Computed values

r2SCAN on r2SCAN+rVV10 geometries gives a surface W atom (bonded to 10 W, and to O and C of the adsorbate; level with the adsorbate-free surface's top heavy atom; one of 3 alike) beside the adsorbed product of the step W(CO)6 → W(CO)5* + CO* on uncovered (110) face of tungsten (at a coverage of 0.88/nm²) (remark: the product may have lower forms) a Bader charge on W in the ground state of 0.38 e, an atoms-in-molecules (AIM) charge on W with the core vacancy present and its charge counted of -0.19 e and a difference between the highest and lowest initial-state W 4f7/2 shifts of like atoms of 0.22 eV.